Computed values

compound, case, functional, remark, result
Ir(acac)(CO)2* → Ir(CH3C(O)CC(CH3)O)(CO)2* + H* on Ir(111) with 23.0 preadsorbed B atoms per nm², "1.61 nm² cell, acac: acetylacetonate", harmonic transition-state theory on optB88-vdW//rev-vdW-DF2, "the same calculation in rev-vdW-DF2 missed its lab check on clean surfaces' barriers; the layer has a lower arrangement that the search missed; the search may have missed a lower arrangement of the layer; may be too fast, as any rise to the separated fragments isn't counted", "log10(k1/s⁻¹), forward step, T = 200 °C -10.5; log10(k1/s⁻¹), forward step, T = 300 °C -6.2; log10(k1/s⁻¹), forward step, T = 400 °C -3.1; log10 of the reactive sticking coefficient at 300 °C -4.4"
the reaction SiHCl3* → SiCl3* + H* on Si-terminated PtSi(011) (axes b < a < c) precovered with 15.8 Si per nm², 1.58 nm² cell, harmonic transition-state theory on RPBE//rev-vdW-DF2, "the saddle has no imaginary mode on a rigid slab; the search may have missed a lower arrangement of the layer; may be too fast, as any rise to the separated fragments isn't counted; the reactant is unbound in this method, so this means little", "log10(k1/s⁻¹), forward step, T = 200 °C 0.8; log10(k1/s⁻¹), forward step, T = 300 °C 2.7; log10(k1/s⁻¹), forward step, T = 400 °C 4.0"